Simulation summary

Crystal  Symmetry  Case  Theory  Remark  Result
Zn3InAl6  P1  -  DFT-LDA  doubtful: it includes the strain energy of another functional's geometry  alloy formation enthalpy from the C2/m parent compounds Zn2Al3 and In2Al3 26.36 meV/atom
Sn3GeO4  I4mm  -  SevenNet-l3i5 (machine-learned potential)  doubtful: it includes the strain energy of another functional's geometry  E_f -1.22 eV per atom
(001)-oriented MnP surface  Pnma  8.7 Å film  DFT (PBE)  doubtful: it includes the strain energy of another functional's geometry  γ_surf 2.24 J m⁻²
2H-CrSe2  -  I at the Se position, under +1% of biaxial strain in the (0001) plane, 25% I  rev-vdW-DF2  -  lattice parameter a 3.227 Å; lattice parameter c 13.16 Å; doped-site bond distance d_avg, averaged over the 3 nearest neighbours 2.684 Å; relative variation of the volume per atom 3.751 %
Zn2SSe  Pmc21  (010) surface, 13.7 Å film  DFT (PBE)  -  conduction band minimum below the vacuum level 4.03 eV
ordered Sn0.125Si0.875  P-43m  neutral Si vacancy (next to 3 Si and 1 Sn), 32-atom cell, Si-rich  AM05  doubtful: it includes the strain energy of another functional's geometry  ΔE_f 2.58 eV
(11-20)-oriented WC-type NbN surface  P-6m2  7.4 Å film  DFT (PBE)  -  γ_surf 2.87 J m⁻²
ordered Hf0.5Ti0.5Si2  P-1  neutral Si vacancy (next to 2 Hf, 2 Si and 4 Ti), 36-atom cell, from the pure elements  r2SCAN meta-GGA  doubtful: it includes the strain energy of another functional's geometry  ΔE_f 0.47 eV
ordered Zr0.5Ti0.5Si2  F222  neutral interstitial C, 36-atom cell  r2SCAN meta-GGA  -  mean density of states in a window of roughly ±0.4 eV centred on E_F 0.290 states/eV per atom
InSe  R3m  2D sheet, 1 layer  PET-MAD-S 1.6+D3(BJ) (machine-learned potential)  -  cleaving energy 0.30 J m⁻²
Ga2AlAsSb2  Imm2  (100) surface, 6.4 Å film  WC  -  ionization potential (IP) 4.64 eV
α-CdSO4  Pmn21  Li substituting for Cd, 1 in 4  DFT (PBE)  -  lattice parameter a 6.556 Å; lattice parameter b 4.793 Å; lattice parameter c 4.869 Å; doped-site bond distance d_avg, averaged over the 6 nearest neighbours 2.245 Å; relative variation of the volume per atom -2.190 %